Simulation summary

| formula | space group | system | functional | lowest static frequency in the superlattice at 300 K by SCPH in a potential corrected to r2SCAN [cm⁻¹] | static frequency of the softest mode that doubles the cell at 300 K by SCPH in a potential corrected to r2SCAN [cm⁻¹] | static frequency of the lowest optical mode at Γ at 300 K by SCPH in a potential corrected to r2SCAN [cm⁻¹] | static frequency of the lowest optical mode at Γ, if it's polar, at 300 K by SCPH in a potential corrected to r2SCAN [cm⁻¹] | anharmonicity σ, with zero-point motion, at 300 K by SCPH in a potential corrected to r2SCAN | volume at 300 K by SCPH in a potential corrected to r2SCAN [Å³ per atom] |
|---|---|---|---|---|---|---|---|---|---|
| Al2ZnGeN4 | #121 | temperature: 300 | self-consistent phonons (a learned potential corrected by r²SCAN, on DFT's structure as the potential relaxed it when warm) | 98 | 141 | 190 | 190 | 0.18 | 10.95 |